Measurements on ZrSiO4 (body-centred tetragonal, I41/amd) find a band gap of 6.5 eV (approximate experimental value). At the B3LYP level, ZrSiO4 (F-43m) shows a theoretical VBM–CBM gap of 6.67 eV.
At the PBEsol level, hexagonal Ni$_{6}$AuHg (P-6m2) (+1.5% biaxial strain parallel to (11-20)) shows a theoretical VBM–CBM gap of 0.00 eV.
At the HSE06@PBE level, BaSrHf2O6 (P4/mmm) (-3% biaxial strain in the (001) plane) shows a theoretical VBM–CBM gap of 5.39 eV.
At the revPBE level, rhombohedral ordered In$_{0.4}$Al$_{0.6}$N (R-3m) (+2.4% biaxial strain parallel to (0001)) shows a theoretical VBM–CBM gap of 1.73 eV.
According to PBEsol, rhombohedral PdCo$_{3}$GeSi$_{3}$ (R3) (-1% biaxial strain parallel to (0001)) has a theoretical VBM–CBM gap of 0.00 eV.
According to r2SCAN+SOC, tetragonal ThCu$_{2}$Ge$_{2}$ (P4/nmm) has a theoretical VBM–CBM gap of 0.00 eV.
According to HSE06, trigonal ordered Ge$_{0.5}$Sn$_{0.5}$S$_{1.5}$Se$_{0.5}$ (P3m1) (-1.5% biaxial strain parallel to (0001)) has a theoretical VBM–CBM gap of 0.40 eV.
At the LDA level, trigonal LaNdO$_{3}$ (P3m1) (+1.6% biaxial strain parallel to (0001)) shows a theoretical VBM–CBM gap of 0.00 eV.
When AlPO4 (phase not stated) is measured, the optical gap is 8.1 eV. At the PW91 level, tetragonal AlPO$_{4}$ (I-4) shows a theoretical VBM–CBM gap of 6.28 eV.
According to PBE0, TiSi2GeO8 (P-1) (at 8 GPa) has a theoretical VBM–CBM gap of 4.31 eV.
At the optB88-vdW level, CsLaCl4 (R-3m) shows a theoretical VBM–CBM gap of 4.14 eV.
At the r2SCAN+rVV10 level, orthorhombic TiTaRuCo$_{5}$ (Pmm2) (+2% biaxial strain parallel to (100)) shows a theoretical VBM–CBM gap of 0.00 eV.